compound, symmetry, system, functional, remark, isotropic ¹⁷⁷Hf hyperfine coupling a [MHz], axial ¹⁷⁷Hf hyperfine coupling b (A∥ = a + 2b) [MHz]
HfO2, Pca21, "N on O's site next to Zr on Hf's site, charge 0, spin 1/2, on the O site with 3 Hf at a mean 2.10 Å, about C1 symmetry, nucleus: Hf with 6 O at 2.04 to 2.26 Å and 1 N at 2.18 Å, 2.18 Å from the atom with the most spin", PBEsol on HSE06 geometries, the electron may be partly the host's own; the isotropic part lacks core polarization, -17.3, -0.31
HfSiO4, I41/amd, "Al on Si's site next to Al on Si's site, charge -1, spin 1/2, about Cs symmetry, nucleus: Hf with 8 O at 2.07 to 2.32 Å, 2.19 Å from the atom with the most spin", r²SCAN on HSE06 geometries, this charge is never the stable one; the isotropic part lacks core polarization, -14.2, -0.60
HfZrO4, Pc, "N on O's site next to Y on Zr's site, polar orthorhombic phase, Hf and Zr in alternate (001) planes, charge +3, spin 1/2, on the O site with 1 Hf and 2 Zr at a mean 2.11 Å, about C1 symmetry, nucleus: Hf with 6 O at 1.98 to 2.24 Å and 1 N at 2.25 Å, 2.25 Å from the atom with the most spin", DD-PBE0 on HSE06 geometries, the isotropic part lacks core polarization, -12.8, 4.96